DFT results

Calculations on CoPdNi₂ (P4/mmm, no. 123) with GGA-PBEsol yield a net magnetic moment μ of 0.80 μB per atom.
Calculations on the (0 1 0) facet of Y₆CoBr₁₀ (P1̄, no. 2) (8.0 Å slab) with r2SCAN+rVV10 yield a net magnetic moment μ of 0.06 μB per atom.
Calculations on the (0 1 0) facet of IrNi₅ (Cm, no. 8) (3.8 Å slab) with GGA-PBEsol yield a net magnetic moment μ of 0.73 μB per atom.
With r²SCAN, we obtain for the (110) surface of MnRhNiAl (F-43m) (4.1 Å film) a net magnetic moment μ of 1.14 μB per atom.
Calculations on the (101̄0) facet of GdPdIn (P6̄2m, no. 189) (6.6 Å slab) with PBEsol+SOC yield a net magnetic moment μ of 2.41 μB per atom.
With r²SCAN, we obtain for a slab cut parallel to the (101) plane of Zr₃Fe₂Au (slab thickness of about 9 Å, indexed in the ordered cell, Fe atoms nearest the surface replaced with Ru) a net magnetic moment μ of 0.27 μB per atom.
Calculations on a slab cut parallel to the (100) plane of Ni₅Ge (thickness t ≈ 11 Å) with GGA-PBEsol yield a net magnetic moment μ of 0.20 μB per atom.
Calculations on a slab cut parallel to the (100) plane of RhPd₄Ni₄ (slab thickness of about 8 Å, indexed in the ordered cell, Ni atoms nearest the surface replaced with Pt) with GGA-PBEsol yield a net magnetic moment μ of 0.47 μB per atom.
Calculations on the (100) surface of CaCo2Sn2 (I4/mmm) (8.3 Å film) with GGA-PBEsol yield a net magnetic moment μ of 0.41 μB per atom.
With vdW-DF, we obtain for Mn₂PtAg (F222, no. 22) a net magnetic moment μ of 2.05 μB per atom.
Calculations on W₂Fe₃Si (P6₃/mmc, no. 194) with r²SCAN yield a net magnetic moment μ of 1.23 μB per atom.
Calculations on TaCo₃ (I4/mmm, no. 139) with BEEF-vdW yield a net magnetic moment μ of 0.60 μB per atom.
With PBEsol+SOC, we obtain for the (1 1 0) facet of Hf₃Mn₂Ag (P4/mmm, no. 123) (4.4 Å slab) a net magnetic moment μ of 0.44 μB per atom.
With r²SCAN, we obtain for FeCo₃Pt₄Ni₆ (Pm, no. 6) a net magnetic moment μ of 1.02 μB per atom.
Calculations on CuCo₃Al₂ (P4/mmm, no. 123) with GGA-PBEsol yield a net magnetic moment μ of 0.15 μB per atom.
With r2SCAN+rVV10, we obtain for the (1 0 0) facet of sodium nickel dioxide (Pmmn, no. 59) (4.2 Å slab) a net magnetic moment μ of 0.58 μB per atom.
With GGA-PBEsol, we obtain for Fe2Pt2Cu5Ni (Pm) a net magnetic moment μ of 0.60 μB per atom.
With DFT-LDA, we obtain for the (1 0 0) facet of PuMn₂Si₂ (I4/mmm, no. 139) (3.8 Å slab) a net magnetic moment μ of 0.28 μB per atom.
Calculations on the (010) surface of Mn2ZrWO8 (Cmmm) (7.0 Å film) with HSEsol (remark: not the ground state) yield a net magnetic moment μ of 0.67 μB per atom.
With r²SCAN, we obtain for Co₂PdNi₆ (C2/m, no. 12) a net magnetic moment μ of 0.92 μB per atom.
With HSE, we obtain for a slab cut parallel to the (112̄0) plane of Ti₂SnN (slab thickness of about 8 Å, indexed in the ordered cell, Sn atoms nearest the surface replaced with Ge) a net magnetic moment μ of 0.13 μB per atom.
Calculations on La3Mn2N5 (Immm) with HISS (remark: not the ground state) yield a net magnetic moment μ of 0.80 μB per atom.
Calculations on the (100) surface of CeCuOTe (P4/nmm) (8.1 Å film) with DFT-LDA yield a net magnetic moment μ of 0.25 μB per atom.
Calculations on a (001) film of Fe2Ir5Ni2 (about 11 Å thick (on the ordered crystal's own axes), with Cu for the outermost Fe) with vdW-DF-C09 yield a net magnetic moment μ of 0.31 μB per atom.